DFT results

the learned potential PET-MAD (on structures that it relaxed and DFT didn't) gives CuScS2 in #156 (ion: Cu, by: vacancy) a migration barrier for Cu by vacancies, by a learned potential of 0.29 eV and a migration barrier for Cu by vacancies in all three directions, by a learned potential of 2.97 eV.
the learned potential PET-MAD (on structures that it relaxed and DFT didn't) predicts that emplectite (BiCuS2) (ion: Cu, by: vacancy) has a migration barrier for Cu by vacancies, by a learned potential of 0.64 eV.